Simulation summary

Crystal & Case & Functional & Remark & Segregation energy relative to the most stable site in bulk Ru (negative = favourable) [eV] \\
\hline
Al transport along the (101̄1)/[12̄10] symmetric tilt grain boundary in hexagonal close-packed Ru & - & DFT-r2SCAN & this method missed its lab check & -0.51 \\
Al diffusion along the coincident-site Ru(0001)/TiN(111) heterointerface (Ti-terminated TiN) & 16:13 surface unit cells, twist angle 13.9°, in-plane strain in TiN of 0.3% and 0.3% & RPBE & the same calculation in r2SCAN missed its lab check; an idealized interface & -0.25 \\
Cu diffusion along the coincidence interface of Ru(0001) with bcc Ta(110) & 6:5 interface supercell, azimuthal rotation 19.5°, misfit strain of 0.2% and -1.8% taken up by Ta & RPBE & the same calculation in r2SCAN missed its lab check; an idealized interface; metastable, as the host can rebuild around the defect & -0.47 \\